Computed values

With r²SCAN+SOC, we obtain for the neutral V<sub>As</sub> defect (site 2 of 3) in As<sub>3</sub>In<sub>6</sub>P<sub>2</sub>Sb in C2, No. 5 (36-atom supercell, referenced to the pure elements) (remark: doubtful: it includes the strain energy of another functional's geometry) a defect formation energy of 2.81 eV.
Calculations on a neutral O vacancy (site 1 of 4) in MgO8Cl2 in P21/c (44-atom cell, from the pure elements) with SevenNet-0 (machine-learned potential) yield a defect formation energy of 0.35 eV.
With r²SCAN+SOC, we obtain for the neutral V<sub>Te</sub> defect in Y<sub>10</sub>In<sub>3</sub>Te<sub>3</sub> (yttrium indium telluride) in P-62m, No. 189 (32-atom supercell, referenced to the pure elements) (remark: doubtful: it includes the strain energy of another functional's geometry) a defect formation energy of 4.31 eV.
Calculations on the neutral V<sub>S</sub> defect (site 3 of 5) in ordered PbS<sub>0.9</sub>Se<sub>0.1</sub> in C2/m, No. 12 (40-atom supercell, referenced to the pure elements) with GGA-PBEsol yield a defect formation energy of 2.17 eV.
With SevenNet-l3i5 (machine-learned potential), we obtain for a neutral O vacancy (2-fold site) in BaCaTa2O6 in P4/mmm (30-atom cell, from the pure elements) (remark: doubtful: a label or description may not fit the structure that was computed) a defect formation energy of 4.52 eV.
With GGA-PBEsol, we obtain for the neutral Zn<sub>Cd</sub> defect in MgCdZnO<sub>3</sub> (magnesium cadmium zinc oxide) in P6<sub>3</sub>mc, No. 186 (48-atom supercell, referenced to the pure elements) a defect formation energy of -1.08 eV.
Calculations on the neutral Al<sub>In</sub> defect in ordered In<sub>0.5</sub>Al<sub>0.5</sub>N in P3m1, No. 156 (36-atom supercell, referenced to the pure elements) with WC (remark: doubtful: it includes the strain energy of another functional's geometry) yield a defect formation energy of -3.31 eV.
Calculations on the neutral V<sub>Sr</sub> defect in CaIPSr in R3m, No. 160 (28-atom supercell, referenced to the pure elements) with HSE (remark: doubtful: it includes the strain energy of another functional's geometry) yield a defect formation energy of 5.03 eV.